Formula	Space group	Case	Functional	Longest distance from Ta to its first shell of neighbours [Å]	Mean transverse strain [%]
tantalum pentoxide (Ta2O5)	Pmmn	+0.75% uniaxial strain along [001]	DFT (PBEsol)	2.191	-0.144